Computed values

Ba2LiCu (space group P4/mmm, No. 123)
functional: PET-MAD-S 1.6 (machine-learned potential)
bulk modulus: 16 GPa